DFT results

Q: What does optB88-vdW//PBE0-D3(BJ) give for the gas-phase reaction CH3NHCH2CH2N(CH3)CH3 → CH3N(CH3)CHCH2 + CH3NH2 (remark: the same calculation in ωB97M-V missed its lab check on main-group barriers)?
A: The activation enthalpy ΔH‡ at 298 K, one step is 243.9 kJ/mol.

Task: estimate the ωB97M-V//ωB97X-D3(BJ) result for TiBr$_{4}$ + SiCl$_{4}$ → TiBr$_{3}$Cl + SiBrCl$_{3}$ (gas-phase ligand exchange) (remark: not checked against measurements).
Answer: ΔH‡ (298 K, singlet path, vs. separated reactants) 126.6 kJ/mol

Task: estimate the ωB97M-V//ωB97X-D3(BJ) result for MoO$_{2}$Br$_{2}$ + SiH$_{4}$ → MoO(SiH$_{3}$)(OH)Br$_{2}$ (addition, gas phase) (remark: not checked against measurements).
Answer: ΔH‡ (298 K, singlet path, vs. separated reactants) 174.9 kJ/mol

Task: estimate the ωB97M-V//ωB97X-D3(BJ) result for the gas-phase protolysis RhCl3 + HCOOH → Rh(HCOO)Cl2 + HCl (remark: this method missed its lab check on activation energies; the saddle lies below the separated products; a ground state's spin is unsure).
Answer: activation enthalpy at 298 K relative to the separated reactants on the triplet surface -14.2 kJ/mol

Q: What does ωB97M(2)//ωB97M-V give for the gas-phase reaction Li(OiPr) → LiH + Me2CO (remark: not checked against measurements; the saddle lies below the separated products)?
A: The ΔH‡_298K for a single step is 118.8 kJ/mol.

Task: estimate the r²SCAN-D4//ωB97X-D3(BJ) result for the reaction of AlCl₃ with HI to form AlCl₂I and HCl in the gas phase (remark: the same calculation in ωB97M-V missed its lab check on activation energies; the saddle lies below the separated products).
Answer: ΔH‡ (298 K, singlet path, vs. separated reactants) -19.6 kJ/mol

Task: estimate the ωB97M-V//ωB97X-D3(BJ) result for the gas-phase oxidative addition RhCl(CO) + CH4 → RhH(CH3)Cl(CO) (remark: this method missed its lab check on activation energies).
Answer: activation enthalpy at 298 K relative to the separated reactants on the triplet surface 123.5 kJ/mol

Task: estimate the CCSD(T)//PBE0-D3(BJ) result for the gas-phase reaction CoI2 + SiH4 → CoHI + SiH3I (remark: not checked against measurements; the saddle lies below the separated products; spin-orbit coupling is treated only roughly; oxidative addition wasn't searched).
Answer: one-step barrier height in enthalpy at 298 K with respect to the free reactants 79.4 kJ/mol

Q: What does ωB97M(2)//PBE0-D3(BJ) give for the gas-phase reaction Ti(nPr)(OMe)3 → TiH(OMe)3 + propene (remark: not checked against measurements)?
A: The ΔH‡_298K for a single step is 142.8 kJ/mol.

Task: estimate the PBE0-D3(BJ) result for the gas-phase reaction Al(tBu)3 + NH3 → Al(tBu)2(NH2) + isobutane (remark: not checked against measurements; the barrier from the reactants' complex may be much higher).
Answer: one-step barrier height in enthalpy at 298 K with respect to the free reactants -4.2 kJ/mol and single-step activation entropy from isolated reactants at T = 298 K, p = 1 bar -159 J/(mol K)

Task: estimate the r²SCAN-D4//PBE0-D3(BJ) result for the gas-phase reaction SbEt3 + NH3 → SbEt2(NH2) + C2H6 (remark: not checked against measurements; the barrier from the reactants' complex may be much higher).
Answer: one-step barrier height in enthalpy at 298 K with respect to the free reactants 181.4 kJ/mol

Q: What does PW6B95-D3(BJ)//ωB97X-D3(BJ) give for the gas-phase reaction HfCl4 + cyclo[NHSiH2NHSiH2] → Hf(NHSiH2NHSiH2Cl)Cl3 (second reactant: a molecular model of a silazane ring of two Si; surface modeled: silicon nitride) (remark: not checked against measurements; a structure keeps a stray imaginary mode)?
A: The ΔH‡ (298 K, singlet path, vs. separated reactants) is -23.3 kJ/mol.

Task: estimate the PBE0-D3(BJ)//ωB97X-D3(BJ) result for the gas-phase addition MoO2Br2 + SiH2Cl2 → MoO(SiH2ClO)Br2Cl (remark: not checked against measurements).
Answer: ΔH‡ (298 K, singlet path, vs. separated reactants) 65.3 kJ/mol

Task: estimate the PBE0-D3(BJ) result for the gas-phase reaction SeCl2 + NH3 → SeCl(NH2) + HCl (remark: not checked against measurements; the saddle lies below the separated products; the barrier from the reactants' complex may be much higher).
Answer: one-step barrier height in enthalpy at 298 K with respect to the free reactants -0.6 kJ/mol and single-step activation entropy from isolated reactants at T = 298 K, p = 1 bar -149 J/(mol K)

Q: What does r²SCAN-D4//PBE0-D3(BJ) give for the gas-phase reaction SiH2(NMe2)2 + H2O → SiH(NMe2)2(OH) + H2 (remark: not checked against measurements; the barrier from the reactants' complex may be much higher)?
A: The one-step barrier height in enthalpy at 298 K with respect to the free reactants is 103.1 kJ/mol.

Q: What does PBE0-D3(BJ)//ωB97X-D3(BJ) give for the gas-phase reaction HfI4 + SiF(OSiH3)3 → HfFI3 + SiI(OSiH3)3 (second reactant: a molecular model of a fluoride; surface modeled: silica) (remark: not checked against measurements; another of the model's groups binds in the highest saddle, which may lie too low)?
A: The ΔH‡ (298 K, singlet path, vs. separated reactants) is 48.5 kJ/mol.